{"formula": "BeTh2O4Se", "sg": "No. 57", "xc": "HSE06 hybrid DFT", "average volume per atom [Å3/atom]": 14}
{"formula": "Cu3TiTe4", "sg": "P-43m", "xc": "r2SCAN meta-GGA", "ρ_ph(300 K) along the best-conducting direction (r2SCAN) [uOhm cm]": 125.57}
{"formula": "RbCaF3", "sg": "No. 221", "xc": "r2SCAN+rVV10", "calculated density [g/cm3]": 3.50, "E_hull (compound itself excluded from the hull) [meV atom⁻¹]": -7, "energy of cohesion [eV atom⁻¹]": 4.90, "measured": "density = 3.429 g/cm³ (cubic perovskite, 298 K, X-ray density)"}
{"formula": "ScSiTe3", "sg": "R-3", "xc": "r2SCAN+D4", "m_h* along the lightest direction [m0]": 0.33, "highest hole effective mass in any crystal direction [m0]": 6.25, "splitting between the top two valence bands at the VBM [eV]": 0.00, "mean in-plane effective mass of holes m_h* [m0]": 0.33}
{"formula": "CaCuH3", "sg": "No. 221", "xc": "DFT (PBEsol)", "logarithmically averaged phonon energy ħω_log [meV]": 72.4, "λ⟨ω²⟩ [meV²]": 1616}
{"formula": "ZnICl", "sg": "No. 144", "xc": "r2SCAN+rVV10", "calculated E_g [eV]": 3.7}
{"formula": "Sb2(AsO4)(PO4)", "sg": "P21/m", "xc": "r2SCAN meta-GGA", "average volume per atom [Å3/atom]": 15}
{"formula": "CaMg4Hg", "sg": "No. 65", "case": "wavelength: 300, thickness: 10", "xc": "DFT (PBEsol)", "chroma": 1, "solar absorptance α_s (flat surface) [%]": 17, "visible light transmittance of a film 10 nm thick [%]": 31, "width of the photon-energy range with indefinite permittivity [eV]": 0.00, "polarised reflectance contrast ΔR at 300 nm [points]": 12}